{"formula": "product complex of the gas-phase ligand exchange Zn(C2H5)2 + Al(N(CH3)2)3 → Zn(N(CH3)2)(C2H5) + Al(N(CH3)2)2(C2H5)", "case": "in the singlet electronic state", "xc": "ωB97X-D3(BJ)", "distance between the Zn and C atoms whose bond is broken in the reaction [Å]": 3.74, "Mayer bond order (MBO) of the Zn–C bond cleaved during the reaction": 0.00, "distance between the Al and N atoms whose bond is broken in the reaction [Å]": 1.94, "Mayer bond order (MBO) of the Al–N bond cleaved during the reaction": 0.63, "d(Zn–N) for the bond formed by the reaction [Å]": 2.05, "bond order (Mayer) of the Zn–N bond formed on going from reactants to products": 0.50}
{"formula": "beta-Si₃N₄", "case": "substitutional Ti impurity at the Si site complexed with a substitutional P impurity at the Si site (Ti_Si–P_Si), charge 0, spin 1/2, about C1 symmetry, nucleus: Si with 4 N at 1.68 to 1.74 Å, 3.13 Å from the atom with the most spin", "xc": "HSE06", "remark": "the isotropic part lacks core polarization", "weakest principal silicon-29 hyperfine coupling [MHz]": -15.5, "intermediate-magnitude principal value of the ²⁹Si hyperfine tensor [MHz]": -15.7, "²⁹Si principal hyperfine coupling constant of largest magnitude [MHz]": -19.3}
{"formula": "4-layer-thick WSe₂ sheet with the atomic-plane sequence AbA BaB AcA CaC", "case": "anion positions in capital letters, lowest atomic plane first", "xc": "optB86b-vdW", "remark": "not checked against measurements; sensitive to the choice of valence shells", "E_b per interface [meV/Å²]": 25.20}
{"formula": "rock-salt MgO", "case": "H interstitial complexed with a substitutional Ga impurity at the Mg site (Hᵢ–Ga_Mg), most stable configuration of each charge state", "xc": "DD-r2SCAN", "remark": "the pair may not be bound; not checked against measurements", "relaxation volume of the defect with charge +2, electron chemical potential at the VBM [Å3]": 5.1, "relaxation volume at charge +2, Fermi level at the bottom of the conduction band [Å3]": 25.9, "slope of defect formation energy vs. (001) biaxial tensile strain, charge state +2, Fermi level at VBM [meV/%]": -81, "dE_f/dε for uniaxial stress ∥ [110] (ε > 0 in tension, q = +2, E_F = E_VBM, min. over orientations) [meV/%]": -59, "maximum strain derivative of the defect formation energy over orientations, uniaxial tension along [110], charge state +2, Fermi level at the VBM [meV/%]": -17}
{"formula": "hydroxylated (1̄11)-oriented monoclinic HfO₂ surface with 2.3 × 10¹⁴ terminal and 2.3 × 10¹⁴ bridging OH per cm²", "case": "band of the symmetric C-H stretch of CH3 bonded to C (2 modes per cell) at the reacting site after the step O-H* + GaEt3 → O-GaEt2* + C2H6, 1.3 nm² supercell", "xc": "PBEsol", "remark": "such values missed their lab check in r2SCAN+rVV10; the product may have lower forms", "harmonic band position averaged over modes with intensities as weights [cm-1]": 2901}
{"formula": "Al₇BN₈", "sg": "Cm, no. 8", "case": "substitutional Ag impurity at the B site (Ag_B), alloy with ordered site occupancies", "xc": "HSE06", "d_NN(Ag–N) at q = -2 [Å]": 2.25, "Δr(Ag) from the lattice site, q = -2 [Å]": 0.07}
{"formula": "scandium-doped, cation-deficient Zn₀.₆₇Mg₀.₃₃O, hexagonal BN-like polymorph with planarity enforced, 12.5% dopant and 6.25% compensating vacancies on cation sites", "case": "cell and ions relaxed to zero stress, single Zn₂₃Mg₁₆Sc₆O₄₈ SQS cell", "xc": "r2SCAN+rVV10", "average effective coordination number of O": 4.4, "mean bond length at O sites [Å]": 2.032}
{"formula": "otherwise H-covered diamond(001)-2×1", "case": "reaction NH2* → NH2(g) (desorption of a radical) at a surface C atom, a neighbouring C bears H, 1.01 nm² cell", "xc": "r2SCAN+rVV10", "remark": "not checked against measurements", "E_des [eV]": 3.89}
{"formula": "bixbyite In₂O₃", "sg": "Ia3̄, no. 206", "case": "H interstitial complexed with a substitutional N impurity at the O site (Hᵢ–N_O), spin state with total moment 0 μB for defect charge +2 and 1 μB for defect charge +1, metastable form of the defect at charge +2", "xc": "HISS", "remark": "one charge is never the lowest (negative U); a lower electronic state was found; one vibration describes it poorly; the host also self-traps holes; such barriers missed their lab check, and real ones can be far lower", "classical activation energy for hole capture at charge +1, from the CC diagram [eV]": 0.34}
{"formula": "amorphous 5:1:3 indium-gallium-zinc oxide", "case": "In atom (bonded to 5 O; 2.48 Å from the defect) at interstitial H (charge -1; as a hydroxyl; nearest metals Zn at 2.3 Å, Zn at 2.4 Å, In at 2.5 Å, Zn at 2.7 Å and Ga at 2.8 Å)", "xc": "LAK on r2SCAN geometries", "remark": "such values missed their lab check, which had only other elements; a learned potential made the glass; the structure isn't a minimum in HSE06; it may ionize in a larger cell; metals trap two of the electrons, and in HSE06 such forms are almost never as stable as charge +1; includes a lasting rearrangement of the glass", "C_Q (e²qQ/h) of ¹¹⁵In [MHz]": -213}
{"formula": "reaction Ru(acac)3* → Ru(acac)2* + acac* on Ru(0001) precovered with 5.7 NH per nm²", "case": "1.59 nm² cell, acac: acetylacetonate", "xc": "rev-vdW-DF2", "remark": "the barrier may be far too high, as the path may not begin at the reactant's lowest pose; DFT didn't follow the whole path", "d_TS(Ru-C), breaking bond [Å]": 2.49, "modulus of the imaginary harmonic frequency of the transition structure on a rigid slab [cm-1]": 184, "net atomic Bader charges summed over the adsorbate in the transition state [e]": -1.77, "ZPE correction to E_a,fwd [eV]": -0.04}
{"formula": "a shorted capacitor of polar (Pca21) ZrO2 (001) between Ti-ended TiN(111) electrodes", "case": "8 cation planes thick, rock-salt TiN strained to fit the film, abrupt single-domain model, polarization counted from cubic fluorite, with 1/2 O removed and 1/2 N added for each outermost cation at its top interface, polarized toward the top interface, at the interface that the polarization points toward", "xc": "r2SCAN+rVV10", "remark": "not checked against measurements; the film reconstructed here", "interplanar distance from the film's interfacial cation layer to the nearest electrode plane [Å]": 2.58, "vertical buckling in the electrode's terminating layer at the interface [Å]": 0.18, "Bader charge per unit area of the electrode half nearer the interface [e/nm²]": 6.52, "average Bader charge of the film's outermost N atoms [e]": -1.82, "average Bader charge of the film's outermost O atoms [e]": -1.39, "largest outward offset of the film's N from its terminal cation layer [Å]": 1.27}
{"formula": "the aqueous cleavage of the Ti-N bond of Ti(OH)3-NHTi(OH)3 (a cluster model of the oxidised surface of a nitride of Ti) by HCl", "case": "3 further explicit waters, etchant at 1 mol/L, its parts already together, a path on which the metal first binds the new group", "xc": "ωB97M-V/SMD//B3LYP-D4", "remark": "this method missed its lab check; includes the metal's uptake of water; the metal may hold too few waters; forms with a further bridge, which can be much lower, were left out", "electronic energy of the reactant complex relative to the isolated reactants [kJ/mol]": -142.1, "reaction intermediate electronic energy (bond not yet cleaved, incoming non-water group coordinated to the metal, zero at infinitely separated reactants) [kJ/mol]": -138.4}
{"formula": "interstitial Mn atom in amorphous hydrogenated silicon nitride, a-SiN:H, containing 20 at.% H", "case": "mean over the most stable site of each cell", "xc": "r2SCAN+rVV10 on r2SCAN geometries", "remark": "not checked against measurements; the glass is a bond-switching model; the guest binds to a flaw of the glass in some cells", "(2+/0) thermodynamic transition level above the valence band edge [eV]": 1.48}
{"formula": "hydroxylated alpha-phase Al₂O₃ (0001) with 15.3 × 10¹⁴ bridging OH groups per cm²", "case": "surface O atom (bonded to 2 Al, and to Zr of the adsorbate; 0.1 Å above the adsorbate-free surface's top heavy atom; one of 2 alike) beside the adsorbed product of the step O-H* + O-Zr(C5H5)(NMe2)2* → (O)2Zr(C5H5)(NMe2)* + HNMe2 (earlier: ZrCp(NMe2)3 binds at O-H and loses NMe2 as HNMe2), at a coverage of 0.73/nm²", "xc": "PBEsol ΔSCF on r2SCAN+rVV10 geometries", "remark": "its lab check passed, but had no case like this; the product may have lower forms", "BE(O 1s) relative to E_vac of the surface prior to adsorption (single-line experimental calibration) [eV]": 534.08, "O 1s core-level shift with respect to the substrate line [eV]": -0.26}
{"formula": "sphalerite (ZnS)", "case": "S-on-Zn antisite (S_Zn), charge +1, Cs but nearly C2v symmetry, local vibrational mode: the 2nd highest of 3, an asymmetric S-S-S stretch", "xc": "r2SCAN", "remark": "may lie within the host's longitudinal optical band", "harmonic isotope shift for ³²S → ³⁴S at the S atom of the defect [cm-1]": -2.9}
{"formula": "unpassivated germanium (100) in the p(2×2) tilted-dimer structure", "case": "Cl atom (bonded to Ge of the surface) of the adsorbed product of the step AlCl3 → AlCl2* + Cl*, at a coverage of 0.78/nm²", "xc": "HSE06 ΔSCF on r2SCAN+rVV10 geometries", "remark": "its lab check passed, but had no case like this; the product may have lower forms", "BE(Cl 2p3/2) relative to E_vac of the surface prior to adsorption (single-line experimental calibration) [eV]": 202.99}
{"formula": "terminal O with a dangling bond, attached to one Si, near the interface of SiO₂ on Si(001) in model 3", "case": "5.3 Å into the amorphous SiO2 from interface 1, total charge 0, reaction: O-H + H′2 → O-H′ + HH′", "xc": "r2SCAN+rVV10 + transition-state theory with a kT/h prefactor", "remark": "one path at one site in one model; the products have a lower arrangement; the same calculation in HSE06 missed its lab check", "log10(k_rev/s⁻¹) with zero-point energy correction at 125 °C": -22.1, "log10(k_rev/s⁻¹) with zero-point energy correction at 400 °C": -7.6}
{"formula": "amorphous In-Zn oxide (In:Zn = 2:1)", "case": "O atom (of a hydroxyl; neighbours In at 2.18 Å (which has 5 O), In at 2.30 Å (6 O), In at 2.63 Å (6 O); H at 0.978 Å; 0.98 Å from the defect) at interstitial H (charge +1; as a hydroxyl; nearest metals Zn at 2.7 Å, In at 2.7 Å, In at 2.9 Å, Zn at 3.0 Å and In at 3.2 Å)", "xc": "r2SCAN with half a core hole", "remark": "such values missed their lab check; a learned potential made the glass", "O K-edge absorption onset shift relative to the same atom without the defect [eV]": 2.11, "shift of the intensity-weighted mean energy of the O K-edge absorption vs. the same atom with the defect absent [eV]": 1.38}
{"formula": "NbC", "sg": "Fm3̄m, no. 225", "case": "Pt diffusion by exchange with a vacancy, substituting for C, as a complex with a vacant C site", "xc": "r2SCAN", "net atomic charge of Pt from Bader analysis, lowest-energy state [e]": -1.27, "local magnetic moment on Pt in the most stable configuration [μ_B]": 0, "defect relaxation volume in the ground state [Å3]": 14.5, "shortest Pt-Nb distance in the lowest-energy state [Å]": 2.49, "shortest Pt-C distance in the lowest-energy state [Å]": 3.18}
{"formula": "VC", "sg": "Fm3̄m, no. 225", "case": "F hopping between interstitial positions, at the energy minimum F displaces one C atom and sits on its lattice site", "xc": "r2SCAN+rVV10 + harmonic transition-state theory on rescaled r2SCAN geometries and vibrations", "remark": "not checked against measurements; run without spin, though r2SCAN would give the crystal moments; the small cell strains the saddle, raising its energy; a lower path may have been missed; most of the impurity would be trapped at vacancies, so a measured diffusivity would be lower", "log₁₀[D(100 °C)/(m² s⁻¹)]": -62.8, "log₁₀[D(400 °C)/(m² s⁻¹)]": -37.6, "log₁₀[D(800 °C)/(m² s⁻¹)]": -25.9, "effective activation energy of diffusivity, −k_B d(ln D)/d(1/T), at 400 °C [eV]": 4.19, "base-10 logarithm of the Arrhenius prefactor for diffusion in m²/s at 400 °C": -6.2}
{"formula": "reactant-side complex (gas-phase ligand exchange, TaH₂I₃ + BH₃ → TaH₃I₂ + BH₂I)", "case": "in the singlet electronic state", "xc": "ωB97X-D3(BJ)", "d(B–I) for the bond formed by the reaction [Å]": 3.64, "bond order (Mayer) of the B–I bond formed on going from reactants to products": 0.00}
{"formula": "reaction Al(Cp)* → Al* + (Cp)* on Al/Cu-terminated η2-CuAl(001) (axes b < c < a)", "xc": "r2SCAN+rVV10//rev-vdW-DF2", "remark": "the same calculation in rev-vdW-DF2 missed its lab check; only an estimate, as no saddle converged", "activation energy from the adsorbed reactant [eV]": 0.07, "TS energy vs. gas-phase reactant [eV]": -1.32}
{"formula": "aqueous [Ce(C4H4O6)(OH)(H2O)4]⁺", "case": "dodecahedral, singlet, ligand bound by 1 alcohol OH and 2 carboxyl O, protonated at alcohol O and coordinated alcohol O; ligand, in any protonation state: L-tartrate", "xc": "B3LYP-D4/C-PCM with 12 explicit outer waters", "average bond distance between Ce and the carboxyl O of the ligand [Å]": 2.334, "mean Ce–OH(alcohol) bond length [Å]": 2.556, "average cerium–hydroxide bond distance [Å]": 2.136, "mean Ce–O(aqua) distance [Å]": 2.481, "number of solute–H···OH₂ hydrogen bonds to the outer waters": 9, "hydrogen-bond number N_HB (donor: outer waters, acceptor: solute)": 4}